First-principles data

orthorhombic MgGeN2 [Pna21], Ga substituting for Ge, 1 in 8 | r²SCAN | net spin magnetic moment per cell 0.926 μB | maximum atom-resolved spin moment 0.190 μB
sodalite-type Mg$_{4}$P$_{6}$N$_{12}$S, Ag replacing Mg, 12.5% Ag | r²SCAN | net spin magnetic moment per cell 1 μB | maximum atom-resolved spin moment 0.285 μB
delafossite CuInO$_{2}$ [R$\bar{3}$m], Mo replacing Cu, 1 in 7 | r²SCAN | net spin magnetic moment per cell 4.927 μB
Ag2CdGeS4 [Pmn21], V substituting for Ag, 1 in 8 | r²SCAN | net spin magnetic moment per cell 3.926 μB | maximum atom-resolved spin moment 2.606 μB
CuCNS [P63mc], V substituting for Cu, 1 in 8 | TASK | net spin magnetic moment per cell 4 μB | maximum atom-resolved spin moment 2.917 μB
tetragonal Ba$_{2}$Ag$_{2}$NiO$_{2}$Se$_{2}$ [I4/mmm], Sb replacing Se, 1 in 8 | HISS (remark: doubtful: the cells may be in different spin or electronic states, so their differences needn't come from the stated change) | net spin magnetic moment per cell 7 μB
cubic CaMn$_{3}$V$_{4}$O$_{12}$ [Im$\bar{3}$], Se replacing O, 1 in 24 | HISS | net spin magnetic moment per cell 38 μB | maximum atom-resolved spin moment 4.367 μB
orthorhombic ZrW$_{2}$O$_{8}$ [Pmn2$_{1}$], Cl replacing O (site 4 of 6), 1 in 32 | r²SCAN | net spin magnetic moment per cell 1 μB | maximum atom-resolved spin moment 0.377 μB
Ac2ZnMnO6 [C2/m], neutral Mn-on-Ac antisite, 30-atom cell | r²SCAN | net spin magnetic moment per cell 13 μB | maximum atom-resolved spin moment 3.476 μB
monoclinic ordered Mg$_{0.4}$Zn$_{0.6}$S$_{0.8}$Se$_{0.2}$ [Cm], neutral Zn-site vacancy (next to 3 S and 1 Se), 30-atom cell | GGA-PBEsol (remark: doubtful: the moment doesn't fit the electron count, so bands are partly filled on this k-mesh) | net spin magnetic moment per cell 1.332 μB | maximum atom-resolved spin moment 0.276 μB
In2Ge2O7 [Fd-3m], Cu substituting for Ge, 1 in 8 | WC | net spin magnetic moment per cell 1 μB | maximum atom-resolved spin moment 0.370 μB
rhombohedral RbZn$_{2}$BO$_{3}$Cl$_{2}$ [R32], Hg replacing B, 1 in 4 | TM | net spin magnetic moment per cell 1 μB | maximum atom-resolved spin moment 0.424 μB
monoclinic BaAgBiSe$_{3}$ [P2$_{1}$/m], Sn replacing Bi, 1 in 4 | PBEsol+D3(BJ) (remark: doubtful: the moment doesn't fit the electron count, so bands are partly filled on this k-mesh) | net spin magnetic moment per cell 0.553 μB | maximum atom-resolved spin moment 0.109 μB
hcp Fe [P6$_{3}$/mmc], substitutional Cr dopant, 1 in 36 | r²SCAN (remark: doubtful: the cells may be in different spin or electronic states, so their differences needn't come from the stated change) | net spin magnetic moment per cell 85.5 μB
orthorhombic CaSiN$_{2}$ [Pna2$_{1}$], Ge replacing N (site 2 of 2), 1 in 16 | r2SCAN+D3(BJ)-ATM | net spin magnetic moment per cell 1 μB | maximum atom-resolved spin moment 0.192 μB
orthorhombic MgTe [Imm2], As replacing Te, under +0.5% of biaxial strain in the (110) plane, 1 in 16 | GGA-PBEsol (remark: doubtful: the moment doesn't fit the electron count, so bands are partly filled on this k-mesh) | net spin magnetic moment per cell 0.506 μB | maximum atom-resolved spin moment 0.094 μB
chalcopyrite CuAlS2 [I-42d], Pt substituting for Cu, 1 in 8 | r²SCAN | net spin magnetic moment per cell 0.998 μB | maximum atom-resolved spin moment 0.456 μB
rock-salt MgSe [Fm-3m], P substituting for Mg, 1 in 16 | SCAN+rVV10 | net spin magnetic moment per cell 1 μB | maximum atom-resolved spin moment 0.339 μB
trigonal LaCu$_{2}$InO$_{4}$ [P$\bar{3}$m1], neutral Cu on the La site, 32-atom cell | r²SCAN | net spin magnetic moment per cell 2 μB | maximum atom-resolved spin moment 0.800 μB
YVO4 [I41/amd], Cr substituting for V, 1 in 8 | r²SCAN | net spin magnetic moment per cell 1 μB | maximum atom-resolved spin moment 0.835 μB
hexagonal perovskite BaNiO3, W_Ni, 1 in 6 | LDA+U | net spin magnetic moment per cell 2 μB | maximum atom-resolved spin moment 0.817 μB
TiVO3 [R32], neutral Ti-on-V antisite, 40-atom cell | LDA+U | net spin magnetic moment per cell 1 μB | maximum atom-resolved spin moment 2.282 μB
trigonal MgZn$_{5}$S$_{4}$Se$_{2}$ [P3m1], Sb replacing Se (next to 3 Mg and 1 Zn), 1 in 6 | vdW-DF2 (remark: doubtful: the moment doesn't fit the electron count, so bands are partly filled on this k-mesh) | net spin magnetic moment per cell 0.751 μB | maximum atom-resolved spin moment 0.190 μB
AlB3N4 [P-43m], neutral N vacancy, 64-atom cell | GGA-PBEsol | net spin magnetic moment per cell 0.999 μB | maximum atom-resolved spin moment 0.115 μB
trigonal ordered In$_{0.25}$Ga$_{0.75}$Te$_{0.75}$Se$_{0.25}$ [P3m1], Bi replacing Se, 1 in 4 | r2SCAN+D3(BJ) (remark: doubtful: the moment doesn't fit the electron count, so bands are partly filled on this k-mesh) | net spin magnetic moment per cell 0.562 μB | maximum atom-resolved spin moment 0.051 μB
monoclinic ordered MnClBr$_{0.5}$I$_{0.5}$ [Cm], neutral Cl-site vacancy (site 1 of 2), 24-atom cell | SOGGA | net spin magnetic moment per cell 0.965 μB | maximum atom-resolved spin moment 4.416 μB
CoPt6Sn [P4/mmm], neutral Co-on-Sn antisite, 32-atom cell | r²SCAN (remark: doubtful) | net spin magnetic moment per cell 3.439 μB
trigonal Mg$_{3}$Cd$_{2}$HgS$_{6}$ [P3m1], Ga replacing Hg, 1 in 4 | GGA-PBEsol (remark: doubtful: the moment doesn't fit the electron count, so bands are partly filled on this k-mesh) | net spin magnetic moment per cell 0.554 μB | maximum atom-resolved spin moment 0.038 μB
chalcopyrite MgGeP$_{2}$, Ta replacing Mg, 10% Ta | r2SCAN+D3(BJ) | net spin magnetic moment per cell 1 μB | maximum atom-resolved spin moment 0.433 μB
trigonal In$_{3}$PAs$_{2}$ [P3m1], neutral As-site vacancy (site 1 of 4), 48-atom cell | HISS (remark: doubtful) | net spin magnetic moment per cell 0.500 μB | maximum atom-resolved spin moment 0.049 μB
chalcopyrite CuGaTe$_{2}$, vanadium replacing Cu, 1 in 10 | r²SCAN | net spin magnetic moment per cell 4 μB | maximum atom-resolved spin moment 2.896 μB
Ag3CuCo2Sn2 [R-3m], neutral Co vacancy, 32-atom cell | HSE (remark: doubtful) | net spin magnetic moment per cell 13.1 μB